* hydrogen-terminated silicon (100)-(2×1) with one hydrogen atom at each end of every dimer, band of the Si-H stretch of SiH bonded to three Si (one mode per cell) at the reacting site after the step Si-H* + MoO2Cl2 → Si-MoO2Cl* + HCl, cell area 1.2 nm²: DFT-PBEsol (remark: the product may have lower forms) mean bond length ⟨r⟩ of the stretching bonds 1.503 angstrom
* α-cristobalite SiO2(101) with 4.9 single silanols per nm², band of the Si-O stretch of OH bonded to Si (mixed with the bend of OH bonded to Si; one mode per cell) at the reacting site after the step Hf-O-H* + SiH3(NiPr2) → Hf-O-SiH3* + HNiPr2 (earlier: HfCl4 binds at O-H and loses Cl as HCl, then H2O replaces the grafted group's Cl with OH, releasing HCl (three times)), 1.6 nm² cell: r2SCAN+rVV10 (remark: the product may have lower forms) mean bond length ⟨r⟩ of the stretching bonds 1.615 angstrom, bond-projected interatomic force constant in Cartesian coordinates 27.9 eV/Å², assigned motion's contribution to the vibrational band 45 %